First-principles data

[HSE06] strontium silver arsenide (SrAgAs) (space group P6₃/mmc): calculated band gap Eg = 0.4 eV
[r2SCAN] lithium magnesium hafnium nitride (Li₅MgHf₁₈N₂₄) (space group Cm): optical transmission window width above the lowest-energy plasmon = 0.79 eV, spectral width of the hyperbolic region = 0.00 eV, chroma in the L*a*b* color space = 28, L* colour parameter = 43, CIE a* = 25, b* = -13